DFT results

| crystal | symmetry | case | method | volume [Å³/atom] |
|---|---|---|---|---|
| SnGe4S2Te3 | I4mm | - | r2SCAN | 26.2 |
| Nb3Si5C8 | P3m1 | at 4 GPa | SevenNet-l3i5 (machine-learned potential) | 11.6 |
| Cd2BiSbO6 | R-3 | - | r2SCAN | 14.3 |
| Pt4Ni3Sn | I4/mmm | spins alternating (100) planes | r2SCAN | 14.1 |
| Sc4AuAg2In | R-3m | - | HSE06 | 20.6 |
| Li2SiTe3 | Imm2 | - | PET-OMAD-S+D3(BJ) (machine-learned potential) | 27.0 |
| C4N5Te3 | P-1 | - | optPBE-vdW | 17.4 |
| Ti4Mn3Rh | P4/mmm | - | r2SCAN | 13.4 |